First-principles data

formula & symmetry & system & theory & calculated band gap [eV] & expt. \\
\hline
rhombohedral graphite (C) & - & 8 GPa & vdW-DF-cx & 0.0 & C (diamond) at ambient pressure: band gap = 5.5 eV (indirect, CVD diamond, EELS) \\
hexagonal MnBaCO₃F₂ & P6₃/m & without spin polarization & HSE06 hybrid DFT & 0.0 & - \\
monoclinic CdGeI₄ & C2/m & 8 GPa & DFT-LDA & 1.3 & - \\
rhombohedral ordered Sn₀.₂₅Ge₀.₇₅Se₀.₅Te₀.₅ & R3m & - & HSE06 hybrid DFT & 0.7 & - \\
Sr3FeNb2O9 & P-3m1 & - & r2SCAN meta-GGA & 0.0 & - \\
tetragonal NbTe₄ & P4/mcc & under uniaxial strain of +0.75% in the [001] direction & HSE06 hybrid DFT & 0.0 & unstrained NbTe4 (P4/mcc): band gap = 0 eV (metallic, no gap) \\
tetragonal ZrPbO₃ & P4mm & - & HSE06@PBE & 3.2 & - \\
CuInTe2 & I-42d & - & mBEEF & 0.3 & band gap = 0.98 eV (chalcopyrite) \\
Sn6AlGaN2 & Amm2 & - & r2SCAN meta-GGA & 0.0 & - \\
tetragonal ordered CdS₀.₅Se₀.₅ & P4/mmm & - & WC & 0.0 & - \\
MnRh7 & Fm-3m & - & HSE06 hybrid DFT & 0.0 & - \\
hexagonal Zr₄ZnC₂Bi & P6̄m2 & under biaxial strain of +2% in the (101̄0) plane & HSE06 hybrid DFT & 0.0 & - \\